Computed values

With HSE06, we obtain for HgPbTe₂ in P4/mmm, tetragonal a calculated electronic band gap of 0.00 eV.
Calculations on a (11-20) film of BaPdAgZn (about 9 Å thick) with HSE06 yield a calculated electronic band gap of 0.00 eV.
Calculations on a (010)-oriented slab of BaIr₂Sn₂ (about 12 Å thick (on the ordered crystal's own axes), with Si for the outermost Sn) with HSE06 yield a calculated electronic band gap of 0.00 eV.
With HISS, we obtain for a (100) slab of Sc₄SbTe₃ in I4/mmm, tetragonal (5.8 Å film) a calculated electronic band gap of 0.00 eV.
Calculations on a (100) slab of VCr₈ in I4/mmm, tetragonal (4.2 Å film) with r2SCAN+rVV10 (remark: doubtful) yield a calculated electronic band gap of 0.00 eV.
With HSE06, we obtain for Cu₃AgGa₂Al₂Te₈ in C2, monoclinic a calculated electronic band gap of 1.03 eV.
With HSE06, we obtain for a (101̄0) slab of PdPtGe in P6₃mc, hexagonal (7.1 Å film) a calculated electronic band gap of 0.00 eV.
With HSE06, we obtain for a (110) slab of LaAu₂ in Imma, orthorhombic (7.8 Å film) a calculated electronic band gap of 0.00 eV.
Calculations on a (001) slab of Pb₂CdS₃ in Immm, orthorhombic (12.1 Å film) with LDA yield a calculated electronic band gap of 1.09 eV.
Calculations on a (010) slab of TiVS₃ in P2₁/m, monoclinic (9.7 Å film) with HSE06 yield a calculated electronic band gap of 0.00 eV.
With rSCAN, we obtain for a (112̄0) slab of LaTlSeTe in R3m, rhombohedral (6.7 Å film) a calculated electronic band gap of 1.32 eV.
With HSE06, we obtain for a (112̄0) slab of Zr₂C in R3̄m, rhombohedral (6.6 Å film) a calculated electronic band gap of 0.00 eV.